DFT results

Ca2NCl (space group R-3m) (-3% uniaxial strain along [0001], other dimensions held) was studied in PET-OMAD-S (machine-learned potential), where its energy relative to the unstrained cell equals 5.764 meV/atom and its uniaxial stress, positive in tension equals -3.342 GPa.
Within mBJ, MgLaYO4 (space group I4mm) is found to have a mean electron effective mass of 1.06 electron masses.
Within GGA-PBEsol, Ag2InSn (space group P3m1) (+2% biaxial strain in the (0001) plane, other dimensions held) is found to have a mean distance to the nearest neighbour of 2.914 Å, a shortest distance from Sn to its first shell of neighbours of 2.943 Å and a longest distance from Sn to its first shell of neighbours of 3.325 Å.
Ni2AsBi (space group P-6m2) (+0.75% biaxial strain in the (0001) plane) was studied in GGA-PBEsol, where its volume equals 16.4 Å³ per atom.
Within MACE-MPA-0+D3(BJ) (machine-learned potential), Ga3TeSe2 (space group Cm) is found to have a shear modulus (Hill average) of 19.74 GPa and a Young's modulus (Hill average) of 49.63 GPa.
Within GGA-PBE, rock-salt LaAs (space group Fm-3m) (+3% biaxial strain in the (001) plane) (remark: without LO-TO splitting) is found to have a highest zone-center phonon frequency of 138 cm⁻¹.
Within SevenNet-l3i5+D3(BJ) (machine-learned potential), KNaO8I2 (space group R-3m) is found to have a volume of 16.9 Å³ per atom.
GaAlAsSb (space group P3m1) (-1% biaxial strain in the (0001) plane) was studied in HSE06@PBE, where its theoretical smallest direct gap equals 0.972 eV.